PET-MAD-S 1.6 (machine-learned potential) gives a 2D slab of Sb3GaSe2S2Te2 (remark: doubtful: the cell and its end members may not have kept one structure) an alloy formation energy referenced to the corresponding Sb3GaSe4Te2 and Sb3GaS4Te2 sheets of 10.75 meV per atom.